DFT results

| compound | system | method | remark | result |
|---|---|---|---|---|
| amorphous indium-gallium oxide (2:1 In:Ga) | Ga atom (neighbours O at 1.89, 1.89, 1.94, 2.04 and 2.04 Å; nearest metal Ga at 3.08 Å; 3.77 Å from the defect) at interstitial H (charge +1; as a hydroxyl; nearest metals In at 2.6 Å, In at 2.8 Å, In at 2.8 Å, Ga at 3.3 Å and In at 3.6 Å) | LAK on r2SCAN geometries | such values missed their lab check; a learned potential made the glass | NQCC C_Q for Ga-71 20.3 MHz; EFG asymmetry parameter η 0.66 |
| In-Ga-Zn oxide (amorphous, 1:3:2 metal atomic ratio) | Ga atom (bonded to 4 O; 2.87 Å from the defect) at an O vacancy holding one H (charge -1; as H on metal; the missing O was bonded to 2 Ga and 1 Zn; nearest metals Ga at 1.6 Å, Zn at 1.7 Å, Ga at 1.9 Å, Ga at 2.9 Å and Zn at 3.4 Å) | r2SCAN | such values missed their lab check; a learned potential made the glass; it may ionize in a larger cell; metals trap two of the electrons, and in HSE06 such forms are almost never as stable as charge +1 | NQCC C_Q for Ga-71 22.4 MHz; EFG asymmetry parameter η 0.55 |
| In-Ga-Zn oxide (amorphous, 2:3:1 metal atomic ratio) | Ga atom (bonded to 5 O; to 6 O without the defect; 2.31 Å from the defect) at an O vacancy holding one H (charge -1; as H on metal; the missing O was bonded to 2 In and 2 Ga; nearest metals In at 1.6 Å, In at 2.1 Å, Ga at 2.2 Å, Ga at 2.3 Å and Zn at 3.4 Å) | LAK on r2SCAN geometries | such values missed their lab check; a learned potential made the glass; metals trap two of the electrons, and in HSE06 such forms are almost never as stable as charge +1 | NQCC C_Q for Ga-71 17.3 MHz |
| amorphous form of Ga<sub>2</sub>O<sub>3</sub> | Ga atom (bonded to 5 O; to 6 O without the defect; 2.27 Å from the defect) at interstitial H (charge -1; as a hydroxyl; nearest metals Ga at 2.3 Å, Ga at 2.3 Å, Ga at 2.4 Å, Ga at 2.5 Å and Ga at 2.9 Å) | r2SCAN | such values missed their lab check; a learned potential made the glass; metals trap two of the electrons; includes a lasting rearrangement of the glass | NQCC C_Q for Ga-71 18.5 MHz; EFG asymmetry parameter η 0.47 |
| In-Ga-Zn oxide (amorphous, 1:4:1 metal atomic ratio) | Ga atom (bonded to 4 O at 1.82 to 1.88 Å) (the lower in coupling of 2 such), pristine structure from quench run 5 | LAK on r2SCAN geometries | such values missed their lab check; a learned potential made the glass | NQCC C_Q for Ga-71 -8.6 MHz |
| amorphous gallium-zinc oxide (1:1 Ga:Zn) | Ga atom (bonded to 4 O; 3.56 Å from the defect) at an O vacancy holding two H (charge +2; as one H on metal and a hydroxyl; the missing O was bonded to 2 Ga and 1 Zn; nearest metals Ga at 1.9 Å, Ga at 1.9 Å, Ga at 3.5 Å, Zn at 3.8 Å and Ga at 3.8 Å) | LAK on r2SCAN geometries | such values missed their lab check; a learned potential made the glass; includes a lasting rearrangement of the glass | NQCC C_Q for Ga-71 -13.6 MHz |
| InGaZnO<sub>4</sub> (amorphous, low density, 5.53 g/cm³) | Ga atom (bonded to 4 O; 2.57 Å from the defect) at two interstitial H from a split H2 (charge 0; as one H on metal and a hydroxyl; the metals nearest to either H are Zn at 1.7 Å, Zn at 1.7 Å, Zn at 2.3 Å, Ga at 2.4 Å and Ga at 2.6 Å) | LAK on r2SCAN geometries | such values missed their lab check; a learned potential made the glass | NQCC C_Q for Ga-71 8.9 MHz |
| amorphous In-Ga oxide (In:Ga = 3:1) | Ga atom (bonded to 4 O at 1.85 to 1.90 Å), defect-free, quenched sample 8 | r2SCAN with semicore states | such values missed their lab check; a learned potential made the glass | NQCC C_Q for Ga-71 23.1 MHz |